We ran r2SCAN+rVV10 on AlTeI [No. 62] and found that its E_f is -0.7 eV per atom. We ran HSE on LiAl₂SiB₃O₁₀ [No. 2] and found that its calculated E_gap is 8.2 eV. When the (123̄2) surface of YSc₃C₃ [No. 161] is calculated with r²SCAN (remark: may be polar), the γ_surf is 1.8 J/m2. When Pt₄Bi₃Sb₅ [No. 1] is calculated with r²SCAN, the calculated E_gap is 0.0 eV. When ZnHfO3 [R-3] is calculated with r²SCAN, the bulk elastic modulus is 173 GPa. When Bi6Mo2O15 [P1] is calculated with HSE, the calculated E_gap is 3.4 eV. When La₂Tm₃Ru₂ [No. 15] is calculated with r²SCAN, the mass density is 8.85 g/cm³, the formation energy with respect to competing phases is 0 meV/atom and the Fermi-level density of states is 0.90 per eV per atom. When CaPdO₂ [No. 141] is calculated with r2SCANh, the calculated E_gap is 1.6 eV. We ran r2SCAN+rVV10 on Ga₂AlN₃ [No. 44] and found that its atomic volume is 11 Å³/atom. When tungsten diboride (WB₂) [No. 166] is calculated with r²SCAN, the E_f is -0.4 eV per atom. When barium bismuthate (BaBiO₃) [No. 147] is calculated with r²SCAN, the E_f is -1.8 eV per atom. When BaPtGa [P-6m2] is calculated with r²SCAN, the magnetization M is 0.0 μB/atom. We ran r²SCAN on Cs₂Cu₃Se₄ [No. 69] and found that its maximum local magnetic moment is 0.31 Bohr magnetons, its saturation magnetisation μ_0M_s is 0.00 T and its energy of the lowest non-ferromagnetic order relative to the ferromagnetic state is -14 meV per magnetic atom. When CaSnTe2 [P4/nmm] is calculated with HSE, the calculated minimum direct band gap is 0.71 eV and the calculated SOC-corrected band gap is 0.55 eV. When V₂Mo₃Te₁₀ [No. 12] is calculated with r2SCAN+D4, the bulk elastic modulus is 32 GPa. We ran r²SCAN on LaAsN₂ [No. 14] and found that its magnetization M is 0.0 μB/atom. We ran r2SCAN+rVV10 on MgZn3Se4 [I-42m] and found that its bulk elastic modulus is 63 GPa. When Th8Zn5Ga3Si10 [P3m1] is calculated with r²SCAN, the E_f is -0.6 eV per atom. We ran the study of adsorption in HSE06+D4 (starting from r2SCAN's structures) on the (010) surface of Sr₄HfTi₂O₁₀ [No. 63] and found that its CO adsorption energy (HSE06+D4) is -0.96 eV. When Mn₆AlSi [No. 123] is calculated with r²SCAN, the atomic volume is 13 Å³/atom. When the (106) surface of iron rhodium (FeRh) [No. 129] is calculated with r²SCAN, the electron work function is 4.8 eV. We ran r²SCAN on mawsonite Cu₆Fe₂SnS₈ and found that its E_f is -0.5 eV per atom. We ran r2SCAN+U on VB₂O₄ [No. 15] and found that its bulk elastic modulus is 203 GPa. We ran HSE on Cu₂FeSiS₄ [No. 31] and found that its calculated minimum direct band gap is 2.61 eV. We ran r²SCAN on RbAlAs₂S₅ [No. 1] and found that its E_f is -0.8 eV per atom. When Hf3TaWSi3N [P6322] is calculated with r²SCAN, the magnetization M is 0.0 μB/atom. When CaZr(PO4)2 [Pnma] is calculated with r²SCAN, the mass density is 3.48 g/cm³, the formation energy with respect to competing phases is -17 meV/atom and the cohesive energy is 6.18 eV per atom. We ran r²SCAN on CoGaAl₂O₆ [No. 146] and found that its mass density is 5.26 g/cm³, its formation energy with respect to competing phases is 30 meV/atom and its cohesive energy is 5.66 eV per atom. When scheelite thorium germanate is calculated with HSE, the calculated E_gap is 6.1 eV. We ran r²SCAN on the (100) surface of AlGe₁₄Si [No. 216] and found that its r2SCAN energy change on adsorption of NH₃ without dissociation is -0.90 eV. When Na₂Ho₂SnGe₃Te₈ [No. 6] is calculated with r2SCAN+rVV10 (remark: 4f moments left out), the magnetization M is 0.0 μB/atom. We ran HSE on AlSi₂P [No. 160] and found that its calculated E_gap is 1.4 eV.